Calculations on RbMnSeCl6 (P1) with HSE06 yield a theoretical band gap of 1.4 eV.

With r2SCAN, we obtain for Ca2Pd3CuAl4 (P-4m2) a volume of 19 Å³/atom.

With r2SCAN, we obtain for the 193Ir Mössbauer spectrum of ScHfIrPd (F-43m) an isomer shift against Ir metal (Ir) of 2.14 mm/s and a quadrupole splitting (Ir) of 0.00 mm/s.

With r2SCAN, we obtain for Mg4Pt5Cu (P4/mmm) a nearest neighbours (Pt–Cu) of 2.62 Å and a nearest neighbours (Mg–Pt) of 2.72 Å.

Calculations on Sr3MnTiO7 (I4mm) with r2SCAN+U yield a mean electron effective mass of 0.43 m_e.

Calculations on K2NaPaSe4 (P2/m) with r2SCAN+rVV10 yield a mean electron effective mass of 9.70 m_e.

With r2SCAN, we obtain for La3Mg2Ge4 (C2/m) an elastic constant (C11) of 93.1 GPa, an elastic constant (C12) of 54.0 GPa, an elastic constant (C13) of 27.6 GPa, an elastic constant (C22) of 121 GPa, an elastic constant (C23) of 31.1 GPa and an elastic constant (C33) of 136 GPa.

With r2SCAN, we obtain for SnP2O7 (Pa-3) a mean Bader charge (Sn) of 2.87 e, a mean Bader charge (P) of 3.95 e and a mean Bader charge (O) of -1.54 e.

With r2SCAN+rVV10 shifted to the HSE06 gap, we obtain for Ag6MgBr8 (Fm-3m) a direct absorption at 589 nm of 0.00 per μm and an efficiency of an ideal solar cell 0.5 μm thick by direct absorption of 0.5 %.

With r2SCAN, we obtain for Pt2CuGa3 (R-3c) an interband ε2 (0.5 eV) of 87, an interband ε2 (0.75 eV) of 33, an interband ε2 (1 eV) of 21, an interband ε2 (1.25 eV) of 23, an interband ε2 (1.5 eV) of 20 and an interband ε2 (2 eV) of 13.

Calculations on Y4AsP3 (Cmmm) with r2SCAN yield a mean Bader charge (Y) of 1.85 e, a mean Bader charge (As) of -1.80 e and a mean Bader charge (P) of -1.87 e.

With r2SCAN, we obtain for Lu2NiSn6 (Cmmm) an interband ε2 (0.5 eV) of 60, an interband ε2 (0.75 eV) of 54, an interband ε2 (1 eV) of 34, an interband ε2 (1.25 eV) of 33, an interband ε2 (1.5 eV) of 34 and an interband ε2 (2 eV) of 24.

Calculations on Ca2Ir2AlSn3 (Cm) with r2SCAN yield a mean Bader charge (Ca) of 1.39 e, a mean Bader charge (Ir) of -2.18 e, a mean Bader charge (Al) of 1.51 e and a mean Bader charge (Sn) of 0.03 e.

In the lab, CaTiO3 (orthorhombic perovskite, Pnma) shows a smallest direct gap of 3.5 eV (Gamma-Gamma, approximate). With GW (G₀W₀@r2SCAN), we obtain for cubic CaTiO3 (Pm-3m) a theoretical least direct gap of 4.25 eV, a quasiparticle weight at valence top of 0.74 and a quasiparticle weight at conduction bottom of 0.76.

Calculations on Li11Co2O8 (Pmm2) with r2SCAN+U yield an electrons per atom (filled shells, Co 3d) of 7.1, a band centre from the valence band top (filled shells, Co 3d) of -3.75 eV, an electrons per atom (filled shells, O 2p) of 5.4 and a band centre from the valence band top (filled shells, O 2p) of -2.84 eV.

Calculations on BaCaCu2 (Amm2) with r2SCAN yield an interband ε2 (0.5 eV) of 55, an interband ε2 (0.75 eV) of 43, an interband ε2 (1 eV) of 24, an interband ε2 (1.25 eV) of 15, an interband ε2 (1.5 eV) of 18 and an interband ε2 (2 eV) of 9.7.

Calculations on NH4CrF4 (P42/mbc) with HSE06 yield a sizes of the largest moments within atomic spheres (Cr) of 2.40 μB.

Calculations on Pt2Ge (I4/mmm) with r2SCAN yield an interband ε2 (3 eV) of 11 and an interband ε2 (5 eV) of 7.8.

Calculations on MgIr2Sn (P4/mmm) with r2SCAN yield an electrons per atom (filled shells, Ir 5d) of 8.4, a band centre from the Fermi level (filled shells, Ir 5d) of -3.17 eV, an electrons per atom (filled shells, Sn 5s) of 1.3, a band centre from the Fermi level (filled shells, Sn 5s) of -9.54 eV, an electrons per atom (filled shells, Sn 5p) of 2.7 and a band centre from the Fermi level (filled shells, Sn 5p) of -5.39 eV.

With r2SCAN+rVV10, we obtain for RbLiBaCl4 (P21/m) a volume of 27 Å³/atom.

Calculations on C14 Laves phase TmTc2 with r2SCAN yield an electrons per atom (filled shells, Tm 5d) of 2.1, a band centre from the Fermi level (filled shells, Tm 5d) of -2.13 eV, an electrons per atom (filled shells, Tc 4d) of 6.1 and a band centre from the Fermi level (filled shells, Tc 4d) of -2.47 eV.

Calculations on Tl3Ce3ZrSe8 (R-3m) with r2SCAN+rVV10 yield a net magnetic moment of 0.2 μB/atom.

Calculations on Tl3CrBr6 (P21/c) with r2SCAN+U+rVV10 yield a volume of 31 Å³/atom.

With r2SCAN, we obtain for C3H5N7O2 (Cc) a r2SCAN gap without the coupling of 3.23 eV.

With r2SCAN, we obtain for Sc2PTe (R3m) a plasma frequency of 3.00 eV, a rms Fermi velocity of 3.75 ×10⁵ m/s, a resistivity times mean free path of 21.3 ×10⁻¹⁶ Ω m², a lowest plasma frequency of 1.40 eV, a highest plasma frequency of 3.54 eV and a resistivity times mean free path along best axis of 15.7 ×10⁻¹⁶ Ω m².

With r2SCAN, we obtain for ScTa3Mn8 (Cm) (remark: metallic, and in good metals electrons carry most of the heat) a bulk over shear modulus of 1.00, a longitudinal sound speed of 4.77 km/s, a transverse sound speed of 3.13 km/s, a mean sound speed of 3.42 km/s, a Debye temperature of 416 K and a minimum lattice thermal conductivity of 1.0 W/(m K).

Calculations on Rb3TlCl6 (P21/c) with r2SCAN+rVV10 yield a hole mass (along c) of 2.3 m_e, a hole mass (along b) of 5.2 m_e and a hole mass (normal to the bc plane) of 14 m_e.

Calculations on Sc6Sn2O (Fm-3m) with r2SCAN yield an electrons per atom (filled shells, Sc 3d) of 1.9, a band centre from the Fermi level (filled shells, Sc 3d) of -1.77 eV, an electrons per atom (filled shells, Sn 5s) of 1.4, a band centre from the Fermi level (filled shells, Sn 5s) of -8.31 eV, an electrons per atom (filled shells, Sn 5p) of 3.4 and a band centre from the Fermi level (filled shells, Sn 5p) of -2.99 eV.

With r2SCAN+U+rVV10, we obtain for Cr3SCl7 (P3m1) an electron mass (in the ab plane) of 1.2 m_e and an electron mass (along c) of 9.9 m_e.

Calculations on Sc4SiSe3 (I4/mmm) with r2SCAN yield a permittivity at 633 nm (ε1) of 4.8 and a permittivity at 633 nm (ε2) of 8.3.

With r2SCAN+U, we obtain for AgCu4(PO4)3 (C2/c) a mean Bader charge (Ag) of 0.75 e, a mean Bader charge (Cu) of 1.32 e, a mean Bader charge (P) of 3.87 e and a mean Bader charge (O) of -1.47 e.

With r2SCAN+rVV10, we obtain for K3HBr2 (P-3m1) a nearest neighbours (K–H) of 2.97 Å and a nearest neighbours (K–Br) of 3.23 Å.